First-principles data

compound & space group & functional & remark & result \\
\hline
MoInBaF$_{6}$ & P-3 & r2SCAN+U & Some of its fitted couplings may be false, so none of these values can be relied on & mean combined spin moment of each Mo atom and the polarization it induces 3 Bohr magnetons \\
spinel CuFeRh4S8 & F-43m & r2SCAN & - & mean combined spin moment of each Fe atom and the polarization it induces 4.8 Bohr magnetons \\
MnSb$_{2}$O$_{6}$Te & C2/c & r2SCAN+U & - & mean combined spin moment of each Mn atom and the polarization it induces 5 Bohr magnetons \\
Ga$_{2}$CoFe & P4/mmm & r2SCAN & With all its spins parallel, the crystal lies 1.4 meV per spin above this order in r2SCAN, which is far less than in the model. So its spins don't follow the model, and none of these values can be relied on & mean combined spin moment of each Fe atom and the polarization it induces 2.23 Bohr magnetons; mean combined spin moment of each Co atom and the polarization it induces 0.72 Bohr magnetons \\
IrCa$_{2}$K$_{2}$O$_{6}$ & C2/m & r2SCAN & - & mean combined spin moment of each Ir atom and the polarization it induces 3 Bohr magnetons \\
CuFeSb$_{2}$ & P-3m1 & r2SCAN & With all its spins parallel, the crystal lies 36 meV per spin above this order in r2SCAN, which is far more than in the model. So its spins don't follow the model, and none of these values can be relied on & mean combined spin moment of each Fe atom and the polarization it induces 2.57 Bohr magnetons \\
CuIrTaO6 & Pc & r2SCAN+U & - & mean combined spin moment of each Cu atom and the polarization it induces 1 Bohr magnetons; mean combined spin moment of each Ir atom and the polarization it induces 2 Bohr magnetons \\
PtCs$_{4}$P$_{2}$ & R-3m & r2SCAN+rVV10 & - & mean combined spin moment of each Pt atom and the polarization it induces 2 Bohr magnetons \\